DFT results

HSE06 run on wurtzite-stannite Cu2MgSiSe4 finished: calculated direct band gap = 2.154 eV
r2SCAN+rVV10 run on Se2S (space group P1), -3.6% biaxial strain in the (001) plane finished: calculated direct band gap = 1.353 eV
HISS run on C2H2N2S2 (space group Pbca, no. 61) finished: calculated direct band gap = 4.267 eV
HSE06 run on Hg3BeSeTe3 (space group Amm2, no. 38), external pressure of 1 GPa finished: calculated direct band gap = 0.569 eV, median photon energy hν for optical transitions = 4.004 eV
M05-2X run on Zn2RbI5 (space group C2, no. 5) finished: calculated direct band gap = 6.661 eV
HSE06+D3(BJ) run on YOI (space group P4/nmm, no. 129), lattice parameters set to PuOI values finished: calculated direct band gap = 4.581 eV
HSE06+D3(BJ) run on LaHBrI (space group P3m1), on the lattice of LuHBrI finished: calculated direct band gap = 3.484 eV
HSE06 run on Na5HCl4 (space group I4/mmm, no. 139) finished: calculated direct band gap = 5.722 eV
HSE06 run on GaAl2BN4 (space group P2/m) finished: calculated direct band gap = 3.501 eV
HSE06 run on Bi4SrBaO12 (space group C2/m, no. 12), -1.6% biaxial strain parallel to (001) finished: calculated direct band gap = 2.787 eV
HSE06 run on AuNa3Te2 (space group I4132, no. 214) finished: calculated direct band gap = 2.990 eV
HSE06 run on Al2SSe2 (space group I41md, no. 109), external pressure of 2 GPa finished: calculated direct band gap = 3.424 eV, hole eff. mass (directional harmonic avg.) = 0.471 m_e
DD-r2SCANH run on AlLuB2O6 (space group R-3, no. 148), +2.4% biaxial strain parallel to (0001) finished: calculated direct band gap = 9.313 eV, median photon energy hν for optical transitions = 15.38 eV
HSE06@PBE run on PbMgSSe (space group R3m, no. 160), -1.2% [0001] uniaxial strain finished: calculated direct band gap = 1.602 eV
HSE06 run on Ge2PbCl7F (space group Cm, no. 8) finished: calculated direct band gap = 3.281 eV, hole eff. mass (directional harmonic avg.) = 1.909 m_e
LC-ωPBE run on CaS2C2O6Cl6 (space group R-3, no. 148) finished: calculated direct band gap = 12.47 eV